Cr2AlInSe6 (Cm) by DFT (LDA) => maximum site-projected spin moment 2.795 μB
La2NiZnO6 (C2/m), neutral La vacancy (V_La), periodic cell with 40 atoms by r²SCAN+rVV10 => maximum site-projected spin moment 0.501 μB
RbVBr3 (P63/mmc) by TPSS => maximum site-projected spin moment 2.594 μB; vs measured: ordered moment 1.5 μB (hexagonal, for V, extrapolated to 0 K)
Ni2Ge3O8 (C2/m) by r²SCAN+rVV10 => maximum site-projected spin moment 1.680 μB
NaTbS2 (R-3m) by DFT-PBEsol => maximum site-projected spin moment 5.863 μB
(101) Tl2MnCl2Br4 surface (I4/mmm), 22.8-Å-thick slab by DFT (r2SCAN) => maximum site-projected spin moment 3.093 μB
Cd2HgS3 (Cm), Cu substituting for Cd (site 4 of 4), 1 in 12 by Hartree-Fock => maximum site-projected spin moment 0.952 μB
Sr2HfIrO6 (C2/m) by HISS => maximum site-projected spin moment 0.634 μB
LiMnF4 (P21/c) by LDA+U => maximum site-projected spin moment 3.743 μB
U3O8 (uranium(V,VI) oxide) (Cmmm), (100) face, 6.9-Å-thick slab by DFT-PBEsol => maximum site-projected spin moment 0.615 μB
KH2NiPO5 (Pmn21), (100) surface, 11.0 Å film by DFT (r2SCAN) => maximum site-projected spin moment 1.706 μB
CuFeI4 (C2) by DFT (LDA) => maximum site-projected spin moment 3.606 μB
Ti4CrAlN2 (P-6m2), neutral Cr on the Al site (Cr_Al), periodic cell with 32 atoms by HSE12s => maximum site-projected spin moment 3.851 μB
PtNiO2, film with its surfaces parallel to the (11-20) planes, around 7 Å in thickness, indices relative to the ordered structure's axes, outermost Ni exchanged for Cr by DFT-PBEsol (remark: doubtful: the result may have an error that comes from the set-up or the analysis) => maximum site-projected spin moment 2.233 μB
TaMoCo5Al (Amm2), neutral Co on the Mo site (Co_Mo), periodic cell with 32 atoms by hybrid DFT (HSE06) => maximum site-projected spin moment 2.212 μB
TbOCl (terbium oxychloride) (P4/nmm) by PBEsol+D3 => maximum site-projected spin moment 5.969 μB